Calculated properties

At the harmonic transition-state theory on optB88-vdW//rev-vdW-DF2 level, the reaction Ru(tmm)(CO)3* → Ru(CH2C(CH)CH2)(CO)3* + H* on Ru(0001) precovered with 10.1 H per nm² (1.59 nm² cell, tmm: trimethylenemethane) (remark: the same calculation in rev-vdW-DF2 missed its lab check on clean surfaces' barriers; an adsorbed state may be short-lived; the search may have missed a lower arrangement of the layer; may be too fast, as any rise to the separated fragments isn't counted) shows a log10 of the forward rate constant in s⁻¹ (200 °C) of 11.5, a log10 of the forward rate constant in s⁻¹ (300 °C) of 11.8 and a log10 of the forward rate constant in s⁻¹ (400 °C) of 12.1.